Compound & Space group & Theory & Theoretical band gap with SOC [eV] \\
\hline
rhombohedral yttrium aluminum sulfide (Y₉Al₅S₂₁) & R3 & DFT-HSE06 & 3.32 \\
orthorhombic intermetallic Ti₃Au₂Ga₃ & Immm & DFT-r2SCAN & 0.00 \\
Sc3Hf2Zr & P21/m & DFT-r2SCAN & 0.00 \\
tetragonal intermetallic Ta₃Zn & P4/mmm & DFT-r2SCAN & 0.00 \\